At the r2SCAN-D4//ωB97X-D3(BJ) level, the gas-phase dissociative ionization e⁻ + AlMe(acac) → AlMe⁺ + acac + 2 e⁻ (acac: acetylacetonato) (remark: not checked against measurements) shows a thermochemical threshold energy at 0 K of 11.87 eV.

According to r2SCAN+rVV10, an orthorhombic (Pca2_1) HfO2(001) ferroelectric capacitor with Ti-terminated TiN(111) electrodes at zero bias (thickness: 8 cation planes, electrodes: TiN (B1) strained to the film, model: abrupt single-domain, P reference: cubic fluorite) (remark: not checked against measurements) has an out-of-plane electric field in the film (negative if it opposes the polarization) of 0.0 MV/cm.

At the rev-vdW-DF2//r2SCAN+rVV10 level, the reaction H* + H* → H2(g) (recombinative desorption) at two neighbouring top atoms (Ga-H and Ga-H) on H-covered GaN(0001) (H on three top atoms in four, 1.05 nm² cell) (remark: not checked against measurements) shows a reaction energy (to the separated products) of 2.22 eV, a reaction energy (to the adsorbed products, before desorption) of 2.08 eV and a desorption energy of the gaseous product of 0.13 eV.

At the LAK on r2SCAN geometries level, a Zn atom (with a share of the trapped electrons; neighbours O at 1.96, 1.99 and 2.11 Å; nearest metal Ga at 2.46 Å; 3.58 Å from the defect) at interstitial H (charge -1; as a hydroxyl; nearest metals In at 2.6 Å, Zn at 2.6 Å, Ga at 2.7 Å, In at 2.7 Å and In at 2.7 Å) in InGaZnO4 (amorphous) (remark: such values missed their lab check; a learned potential made the glass; metals trap two of the electrons, and in HSE06 such forms are almost never as stable as charge +1) shows a quadrupole coupling C_Q of ⁶⁷Zn of 18.2 MHz and a field-gradient asymmetry η of 0.18.

At the HISS level, hydrogen interstitial defect in amorphous In-Ga-Zn oxide of metal composition In:Ga:Zn = 10:1:1 (realization no. 5 of the 177-atom cell) (remark: a learned potential made the glass; the activation energy is too high, to judge by measurements) shows a long-range migration barrier from the deepest site (charge +1) of 1.81 eV.

At the DFT (r2SCAN) level, a regular In-O bond near the interface of amorphous SiO2 on amorphous InGaZnO4 (model 2) (0.4 Å into the amorphous SiO2 from interface 1, total charge 0, reaction: among the atoms of In-O + H2, a step that breaks H-H and forms In-H and O-H) (remark: one path at one site in one model; a more direct path may be much lower; not checked against measurements) shows a forward barrier of 1.58 eV and a reverse barrier of 0.23 eV.

According to ωB97M-V/SMD//B3LYP-D4, the first transition state in the aqueous cleavage of the Ga-N bond of Ga(OH)2(H2O)-NHGa(OH)2(H2O) (a cluster model of GaN) by oxalic acid (3 further explicit waters, etchant at 1 mol/L, a path on which the metal first binds the new group; at this point: Ga-O forms) (remark: the vibrations don't confirm a saddle) has a Ga-N Wiberg bond order (bond to the leaving group) of 0.57, an intrinsic atomic orbital charge on the central Ga of 1.39 e, an intrinsic atomic orbital charge on the leaving N of -0.95 e and a Ga-O Wiberg bond order (forming bond) of 0.08.

According to a collision-limit estimate on ωB97M-V//PBE0-D3(BJ), the gas-phase reaction BiH3 → BiH2 + H (remark: not checked against measurements) has a log10 of an upper bound on the high-pressure rate constant in s⁻¹ (200 °C) of -10.1, a log10 of an upper bound on the high-pressure rate constant in s⁻¹ (300 °C) of -5.5 and a log10 of an upper bound on the high-pressure rate constant in s⁻¹ (400 °C) of -2.2.

According to PBE0-D3(BJ), the gas-phase reaction Zr(NiPr2)4 → Zr(NHiPr)(NiPr2)3 + propene has a magnitude of the transition state's imaginary frequency of 963 cm-1, a C-H distance in the transition state (breaking bond) of 1.671 Å, a N-C distance in the transition state (breaking bond) of 1.558 Å and a N-H distance in the transition state (forming bond) of 1.148 Å.

At the DFT (r2SCAN) level, the Σ11 (113)[1-10] symmetric tilt grain boundary in L12 Al3Sc (remark: not checked against measurements) shows a work of separation of 2.57 J/m².

At the DFT (r2SCAN) level, a defect pair of an O vacancy and Ag replacing Zn in wurtzite zinc(II) oxide in P6_3mc (charge +1, atom: Zn with 3 O at 1.89 to 1.91 Å, 2.3 Å from the defect) shows a Bader charge of Zn (ground state) of 1.18 e and a change in the Bader charge of Zn (from the perfect crystal) of -0.09 e.

According to harmonic transition-state theory on optB88-vdW//rev-vdW-DF2, the reaction CH2C(CH2)NC(CH3)NCCH2* → CH3C(N)NC(CH2)CH2* + CH2C* on Ni-terminated δ-Ni2Si(100) (axes b < a < c) (remark: the same calculation in rev-vdW-DF2 missed its lab check on barriers) has a log10 of the forward rate constant in s⁻¹ (200 °C) of 0.1, a log10 of the forward rate constant in s⁻¹ (300 °C) of 2.5, a log10 of the forward rate constant in s⁻¹ (400 °C) of 4.2 and a log10 of the backward rate constant in s⁻¹ (300 °C, per site at unit coverages) of 1.0.

At the hybrid DFT (HSE06) level, Cu on Si's site in GeSi3 in P-4m2 (an ordered alloy, on the 2g site with 2 Si + 2 Ge neighbours at a mean 2.38 Å) (remark: less sure for a partly filled d or f shell; this method missed its lab check) shows a transition level above valence band (0/-1) of 0.46 eV and a transition level below conduction band (0/-1) of 0.46 eV.

At the transition-state theory on r2SCAN+rVV10 level, pentakis(dimethylamido)tantalum adsorbed on clean Cu(111) (simulation cell cross-section 0.88 nm²) (remark: crowded by its periodic images) shows a Arrhenius activation energy of molecular desorption (250 °C) of 1.30 eV, a log10 of the prefactor of molecular desorption in s⁻¹ (250 °C) of 18.3, a log10 of the rate constant of molecular desorption in s⁻¹ (150 °C) of 2.8, a log10 of the rate constant of molecular desorption in s⁻¹ (250 °C) of 5.8, a log10 of the rate constant of molecular desorption in s⁻¹ (350 °C) of 7.8 and a log10 of the rate constant of molecular desorption in s⁻¹ (450 °C) of 9.2.

At the PW6B95-D3(BJ)//ωB97X-D3(BJ) level, the product complex of the gas-phase ligand exchange Rh(acac)(cod) + SiH2Cl2 → Rh(cod)Cl + SiH2ClOC(CH3)(CHC(CH3)(O)) (singlet; acac: acetylacetonate, cod: 1,5-cyclooctadiene) (remark: not checked against measurements) shows an enthalpy at 298 K relative to the separated reactants of -50.3 kJ/mol.

At the RPBE on r2SCAN geometries level, slip by 1/3[11-20] on (0001) in TiB2 in P6/mmm (between atomic planes 1.61 Å apart) (remark: not checked against measurements) shows a unstable stacking fault energy (relaxed only along the normal) of 3503 mJ/m².